Within DFT-r2SCAN, ZnMgSrN2 (P-3m1, no. 164) is found to have a bulk elastic modulus of 112 GPa.
TaAuLi2Te4 (P-42m, no. 111) was studied in DFT-r2SCAN, where its bulk elastic modulus equals 12 GPa.
Li2Sr5Ca10Si4S18 (P3m1) was studied in r²SCAN+rVV10, where its bulk elastic modulus equals 61 GPa.
Zn2SrAs2 (P-3m1, no. 164) was studied in DFT-r2SCAN, where its bulk elastic modulus equals 62 GPa.
NbZn2LaN4 (I-42m, no. 121) was studied in DFT-r2SCAN, where its bulk elastic modulus equals 126 GPa.
Within DFT-r2SCAN, Zn4HgSr (P-6m2, no. 187) is found to have a bulk elastic modulus of 61 GPa.
AcHO (P4/nmm, no. 129) was studied in DFT-r2SCAN, where its bulk elastic modulus equals 60 GPa.
Ti4Be3N6 (R3m, no. 160) was studied in DFT-r2SCAN, where its bulk elastic modulus equals 265 GPa.
Within DFT-r2SCAN, PbLaCoRuO6 (Pc) is found to have a bulk elastic modulus of 158 GPa.
Within r²SCAN+rVV10, SnGa3CdP5 (P1, no. 1) is found to have a bulk elastic modulus of 80 GPa.
Within r²SCAN+U, K2CuV2O7 (P-421m) is found to have a bulk elastic modulus of 41 GPa.
Ga2Cu2SeS3 (C2, no. 5) was studied in DFT-r2SCAN, where its bulk elastic modulus equals 81 GPa.